Simulation summary

When dissociative electron ionisation of an isolated TaF3Cl molecule into TaF3⁺, atomic chlorine and 2 outgoing electrons is calculated with PBE0-D3(BJ)//ωB97X-D3(BJ) (remark: not checked against measurements), the reaction threshold energy from thermochemistry at 0 K is 12.34 eV. We ran HSE06-D3(BJ)//r2SCAN+rVV10 on the reaction C2H5O* + H2 → EtOH + H* at a full inhibitor layer of ethanol (bound by EtOH + OH* → C2H5O* + H2O; 5.6 per nm²) on Cu2O(100) with 5.6 bridging OH/nm² (model of native copper oxide) (supercell area of 1.43 nm²) (remark: r2SCAN+rVV10 missed its lab check on layers' densities and losses) and found that its energy barrier with respect to the adsorbed state is 1.19 eV, its E_TS relative to the separated reactants is 1.13 eV and its energy of the separated products relative to the separated reactants is 0.20 eV.